[r²SCAN with HSE06 band edges] skutterudite IrP3 in Im-3, Se on P's site: zero-phonon line for electron capture in charge state 0 = 0.53 eV, Franck-Condon shift dFC for capture of an electron by a center of charge 0 = 0.32 eV, mean phonon energy of the q → q − 1 electron-capture transition with q = 0 = 24 meV, lower-bound estimate of the Huang–Rhys parameter S for electron trapping in charge state 0 = 13.2, classical activation energy for non-radiative electron capture by a centre of charge 0 = 0.04 eV
[r²SCAN+rVV10 with HSE06 band edges] InAgGeTe4 in #82, vacancy on the Ge sublattice (V_{Ge}) (remark: further charges may be stable): zero-phonon line (ZPL) for hole capture at q = -1 = 0.74 eV, reorganisation energy λ for hole capture by a centre of charge -1 = 0.27 eV, average phonon energy ⟨ħω⟩ for hole trapping at a defect of charge -1 = 8 meV, lower bound on the Huang–Rhys factor S for hole capture in charge state -1 = 35.9, classical NMP hole-capture barrier (initial charge state -1) = 0.21 eV, emission peak energy for radiative hole capture in charge state -1 = 0.47 eV